DFT results

Formula & Space group & System & Functional & Result \\
\hline
AlOCl & Pmmn, no. 59 & - & HSE06 & computed band-gap energy 7.42 eV \\
CsRbPtP2 & Cmcm, no. 63 & element: Rb & r2SCAN+rVV10, harmonic & 1D u_rms(Rb) at 298 K (r2SCAN+rVV10) 0.165 Å \\
Y5In2As & Cmcm, no. 63 & - & r²SCAN & √⟨v_F²⟩ 1.83 10⁵ m/s \\
Na2InAlTe4 & I-4, no. 82 & - & at 0 K, r2SCAN+rVV10 & maximum r_ij^S 5.01 pm/V; largest n³r at constant strain 65.7 pm/V; clamped (n³r/ε)_max with ε along the field 7.84 pm/V \\
YThC2N & Cm, no. 8 & - & r²SCAN & magnetic moment 0.00 μ_B/atom \\
Li2MgZn & F-43m, no. 216 & - & GGA-PBEsol & logarithmic average phonon frequency ω_log 15.2 meV; intrinsic London penetration depth 33 nm; coherence length ξ of the defect-free superconductor 2486 nm; product λ⟨ω²⟩ of EPC constant and mean square phonon frequency 221 meV² \\
NaMg2GeN2 & P2_1/m, no. 11 & - & r2SCAN+rVV10 & density 3.14 g/cm^3; energy above the lowest-energy combination of other phases 297 meV/atom; cohesive energy (E_coh) 3.47 eV/atom; Fermi-level density of states 0.08 per eV per atom \\
CaInBr3 & Cmcm, no. 63 & - & the Bethe-Salpeter equation (on r2SCAN's bands) & BSE binding energy of the lowest singlet exciton 0.446 eV; energy of the first non-dark singlet exciton relative to the lowest singlet 1 meV; singlet–triplet exchange splitting of the lowest exciton 724.4 meV \\